Simulation summary

* hexagonal La2O3 in P-3m1, Sc on La's site, charge -1, spin 1/2, about Cs symmetry, nucleus: O with 4 La at 2.32 to 2.43 Å, 2.34 Å from the atom with the most spin, mean of 2 alike: hybrid DFT (HSE06) (remark: the cell is far too small for this state) ¹⁷O isotropic hyperfine coupling constant -1.89 MHz, anisotropic ¹⁷O hyperfine coupling constant b (A∥ = a + 2b) -3.71 MHz, ¹⁷O C$_{Q}$ 0.94 MHz, η 0.68, atomic spin population (Voronoi partitioning) 0.071 electrons, N$_{p}$↑ − N$_{p}$↓ in the atom's PAW sphere 0.014 electrons
* Mo(C$_{6}$H$_{6}$)$_{2}$ adsorbed on the Mo/N-terminated (001) surface of β-Mo$_{2}$N: optB88-vdW//rev-vdW-DF2 (remark: the same calculation in rev-vdW-DF2 missed its lab check on binding energies; an adsorbed state has a lower form, perhaps behind a barrier) G$_{ads}$ (harmonic), 10 Pa, 300 °C -0.11 eV, G$_{ads}$ (harmonic), 10 Pa, 400 °C 0.16 eV
* Pd(111) at a terrace loading of 1.0 Br/nm², etch step *Pd + *Br → PdBr(g) (the Pd is an adatom, and takes Br from the terrace), A = 1.05 nm² per surface cell: transition-state theory on rev-vdW-DF2//r²SCAN+rVV10 (remark: not checked against measurements; a higher saddle may lie on the way; its electronic state is in doubt; the products lie above the transition state) decimal logarithm of the rate constant for surmounting the barrier (s⁻¹) at T = 25 °C 10.0, decimal logarithm of the rate constant for surmounting the barrier (s⁻¹) at T = 250 °C 11.0, decimal logarithm of the rate constant for surmounting the barrier (s⁻¹) at T = 600 °C 11.6
* (Mg, Hf)-codoped w-AlN with Mg on 16.7% and Hf on 16.7% of cation sites, (0001) film, equibiaxial strain 0%, one SQS realization (Al$_{32}$Mg$_{8}$Hf$_{8}$N$_{48}$), lowest unconstrained path found for polarization switching in 48 f.u.: HSE06 on r²SCAN+rVV10 geometries (remark: not checked against measurements) ferroelectric switching barrier 61.0 meV per formula unit
* bilayer of a-Al$_{2}$O$_{3}$ on top of a-InGaZn$_{4}$O$_{7}$, In atom (bonded to 5 O at 2.05 to 2.15 Å; 2.3 Å from the defect's centre; 2.1 Å into the amorphous InGaZn4O7 from the interface) at an O vacancy (charge +2; 1.4 Å into the amorphous InGaZn4O7 from the interface) in a stack: HSE06 ΔSCF (remark: atoms' shifts narrowly missed their lab check; one small model of the interface) In 3d BE shift (reference: mean peak position inside the amorphous InGaZn$_{4}$O$_{7}$, defect absent) 0.42 eV
* amorphous Ga2O3, O atom (bonded to 3 Ga; 3.84 Å from the defect) at interstitial H (charge -1; as H on metal; nearest metals Ga at 1.5 Å, Ga at 2.5 Å, Ga at 2.8 Å, Ga at 3.0 Å and Ga at 3.2 Å): DFT (r2SCAN) (remark: such values missed their lab check; a learned potential made the glass; usually not the lowest form at this charge; includes a lasting rearrangement of the glass) ¹⁷O quadrupolar coupling constant C_Q 5.90 MHz, quadrupole asymmetry parameter η 0.23
* initially clean GaN(10$\bar{1}$0) after adsorption of 18.3 H atoms per nm², A = 0.99 nm² per surface cell: r²SCAN+rVV10 (remark: a rebuilt layer, which a real surface needn't reach) mean Bader charge before modification of surface N bonded to 1 H of the added atoms -1.61 e, mean net atomic charge (Bader) after modification, surface N with 1 added H neighbours -1.50 e, initial mean bond distance to back-bonded Ga neighbors, intact bonds, for surface N that takes up 1 added H 1.879 Å, average length of the unbroken N–Ga back bonds after surface modification, for surface N atoms with 1 added H attached 1.947 Å
* amorphous In-Ga-Zn-O (In:Ga:Zn = 1:1:4), Ga atom (bonded to 4 O; 2.88 Å from the defect) at interstitial H (charge -1; as a hydroxyl; nearest metals Zn at 2.3 Å, Zn at 2.5 Å, Zn at 2.5 Å, Zn at 2.6 Å and Ga at 2.9 Å): DFT (r2SCAN) (remark: not checked against measurements; a learned potential made the glass; it may ionize in a larger cell; metals trap two of the electrons, and in HSE06 such forms are almost never as stable as charge +1; includes a lasting rearrangement of the glass; without the cell's charged background, about 0.2 eV higher per unit of positive charge; with the core hole its sign may differ) Ga 1s BE shift (initial state only) vs. mean Ga BE of the defect-free film 0.05 eV, initial-state ΔBE(Ga 1s) vs. the same atom without the defect -0.10 eV
* clean Si(100)-p(2×2) with buckled dimers, N atom (in C6H18N3Ti; bonded to 2 C and Ti; one of 2 alike) of the adsorbed product of the step Ti(NMe2)4 → Ti(NMe2)3* + NMe2*, adsorbed at a surface density of 0.85 × 10¹⁴ per cm²: r²SCAN ΔSCF on r²SCAN+rVV10 geometries (remark: its lab check passed, but had no case like this; the product may have lower forms) N 1s core ionization energy (relative to the vacuum level of the surface with no adsorbate, calibrated using one experimental peak) 403.49 eV
* La_i in amorphous SnO$_{2}$, net charge +3, Fermi energy at midgap, cell average over ground-state sites: PBEsol on r²SCAN geometries (remark: not checked against measurements; a learned potential made the glass) heat of solution relative to bulk La -9.52 eV, insertion energy relative to an isolated La atom -14.27 eV
* gaseous VCl3(NEt2), name: trichloro(diethylamido)vanadium: r²SCAN-D4//ωB97X-D3(BJ) (remark: not checked against measurements; the double hybrid and the other functionals disagree; the ion is at best metastable) AIE 7.75 eV
* pristine tantalum (110) substrate, surface Ta atom (bonded to H and 10 Ta; level with the adsorbate-free surface's top heavy atom; one of 2 alike) beside the adsorbed product of the step SiHMe3 → SiMe3* + H*, adsorbed at a surface density of 0.81 × 10¹⁴ per cm²: RPBE ΔSCF on r²SCAN+rVV10 geometries (remark: its lab check passed, but had no case like this; the product may have lower forms) Ta 4f7/2 core-level binding energy relative to E$_{F}$ (calibrated against one experimental peak) 21.92 eV, Ta 4f7/2 binding energy shift relative to the substrate peak 0.35 eV